Simulation summary

crystal  space group  case  functional  remark  result
theta-alumina  -  defect pair of interstitial H and Si substituting for Al, charge +1, spin 1/2, on the Al site with 4 O at a mean 1.77 Å, about C1 symmetry, nucleus: O with 1 Si at 1.66 Å and 2 Al at 1.91 to 1.96 Å, 2.16 Å from the atom with the most spin  r2SCAN on HSE06 geometries  this charge is never the stable one  spin-up minus spin-down electron count in the atom's Voronoi cell 0.059 electrons
rutile tin dioxide  No. 136  Cd substituting for Sn, charge +1, spin 3/2, about C1 symmetry, nucleus: Sn with 6 O at 1.99 to 2.11 Å, 2.11 Å from the atom with the most spin  DD-PBE0 on HSE06 geometries  -  spin-up minus spin-down electron count in the atom's Voronoi cell -0.007 electrons
magnesium oxide  -  Pt substituting for Mg, charge -1, spin 1/2, about D4h symmetry, nucleus: Pt with 6 O at 2.24 to 2.45 Å, part of the defect and with the most spin  DD-PBE0 on HSE06 geometries  -  spin-up minus spin-down electron count in the atom's Voronoi cell 0.762 electrons
A-type lanthanum oxide  -  defect pair of an O monovacancy and Zr substituting for La, charge 0, spin 1/2, on the O site with 4 La at a mean 2.39 Å, about Cs symmetry, nucleus: La with 6 O at 2.37 to 2.78 Å, 3.51 Å from the atom with the most spin, mean of 2 alike  HSE06 hybrid DFT  this charge is never the stable one  spin-up minus spin-down electron count in the atom's Voronoi cell 0.119 electrons; Ns↑ − Ns↓ in the atom's PAW sphere 0.001 electrons; spin-up minus spin-down p occupation in the atom's PAW sphere 0.004 electrons; d-orbital spin population in the atom's PAW sphere 0.041 electrons; f-electron spin density integrated over the atomic PAW sphere 0.007 electrons
aluminum nitride  -  defect pair of Y substituting for Al and B substituting for Al, charge +1, spin 1/2, about Cs symmetry, nucleus: Y with 5 N at 2.15 to 2.96 Å, part of the defect, 2.96 Å from the atom with the most spin  DD-PBE0 on HSE06 geometries  -  spin-up minus spin-down electron count in the atom's Voronoi cell 0.000 electrons
monoclinic hafnium oxide  -  defect pair of Zr substituting for Hf and Zr substituting for Hf, charge -1, spin 1/2, about C1 symmetry, nucleus: Hf with 7 O at 2.05 to 2.24 Å, 3.43 Å from the atom with the most spin  PBEsol on HSE06 geometries  -  spin-up minus spin-down electron count in the atom's Voronoi cell 0.028 electrons
HZO  No. 7  defect pair of Ta substituting for Hf and La substituting for Hf, polar orthorhombic phase, Hf and Zr in alternate (001) planes, charge -1, spin 1/2, about C1 symmetry, nucleus: Ta with 7 O at 1.97 to 2.32 Å, part of the defect and with the most spin  r2SCAN on HSE06 geometries  -  spin-up minus spin-down electron count in the atom's Voronoi cell 0.626 electrons
beta-gallium oxide  No. 12  Mn substituting for Ga, charge -1, spin 5/2, on the Ga site with 6 O at a mean 2.00 Å, about Cs symmetry, nucleus: Mn with 6 O at 2.06 to 2.25 Å, part of the defect and with the most spin  HSE06 hybrid DFT  -  spin-up minus spin-down electron count in the atom's Voronoi cell 4.626 electrons; Ns↑ − Ns↓ in the atom's PAW sphere 0.020 electrons; spin-up minus spin-down p occupation in the atom's PAW sphere 0.024 electrons; d-orbital spin population in the atom's PAW sphere 4.522 electrons
zinc-blende InP  F-43m  In on P's site, charge +1, spin 3/2, about Td symmetry, nucleus: P with 4 In at 2.54 to 2.56 Å, 4.24 Å from the atom with the most spin, mean of 12 alike  r2SCAN on HSE06 geometries  -  spin-up minus spin-down electron count in the atom's Voronoi cell 0.067 electrons
β-Si3N4  P63/m  B on Si's site next to Ge on Si's site, charge 0, spin 1/2, about Cs symmetry, nucleus: Si with 4 N at 1.70 to 1.81 Å, 1.81 Å from the atom with the most spin  r2SCAN on HSE06 geometries  -  spin-up minus spin-down electron count in the atom's Voronoi cell -0.001 electrons
low quartz (silica)  -  defect pair of Sn substituting for Si and Hf substituting for Si, charge +1, spin 1/2, about C1 symmetry, nucleus: Hf with 6 O at 1.89 to 2.76 Å, part of the defect, 2.28 Å from the atom with the most spin  r2SCAN on HSE06 geometries  -  spin-up minus spin-down electron count in the atom's Voronoi cell -0.014 electrons
cubic diamond (carbon)  -  defect pair of a C interstitial and substitutional As, charge +2, spin 1/2, about Cs symmetry, nucleus: C with 4 C at 1.52 to 1.55 Å, 2.29 Å from the atom with the most spin, mean of 2 alike  r2SCAN on HSE06 geometries  -  spin-up minus spin-down electron count in the atom's Voronoi cell 0.038 electrons
germanium  -  Sb-vacancy complex, at the measured lattice, charge -1, spin 1, about C3v symmetry, nucleus: Ge with 3 Ge at 2.48 to 2.50 Å, with the most spin, mean of 3 alike  DD-PBE0 on HSE06 geometries  the ground state is unsure; probably depends on the cell's size  spin-up minus spin-down electron count in the atom's Voronoi cell 0.181 electrons
gallium nitride  -  defect pair of Mn substituting for Ga and F substituting for N, charge -1, spin 5/2, about C1 symmetry, nucleus: F with 2 Ga at 1.88 to 2.13 Å and 1 Mn at 2.09 Å, part of the defect, 2.09 Å from the atom with the most spin  PBEsol on HSE06 geometries  -  spin-up minus spin-down electron count in the atom's Voronoi cell 0.073 electrons
zircon-type hafnium silicate  -  defect pair of a Si-on-Hf antisite and F substituting for O, charge +2, spin 1/2, about C1 symmetry, nucleus: Si with 5 O at 1.69 to 1.93 Å and 1 Si at 2.52 Å, part of the defect, 3.15 Å from the atom with the most spin  r2SCAN on HSE06 geometries  -  spin-up minus spin-down electron count in the atom's Voronoi cell -0.002 electrons
bixbyite In2O3  Ia-3  Bi on In's site, charge +1, spin 1/2, on the In site with 6 O at a mean 2.19 Å, about C2 symmetry, nucleus: Bi with 6 O at 2.17 to 2.25 Å, part of the defect and with the most spin  r2SCAN on HSE06 geometries  -  spin-up minus spin-down electron count in the atom's Voronoi cell 0.178 electrons